4H-SiC in P6$_{3}$mc, no. 186, complex of B at the C position and O at the C position (BC–OC), 4H polytype, charge -1, C1 symmetry, atom: the defect's O, with 2 Si as neighbours; r²SCAN; Si-O-Si angle: 143 deg
Si, complex of S at a substitutional site and an O interstitial defect (S$_{\mathrm{Si}}$–O$_{\mathrm{i}}$), charge +1, C1 symmetry, atom: the defect's O, with 2 Si as neighbours; r²SCAN; Si-O-Si angle: 151 deg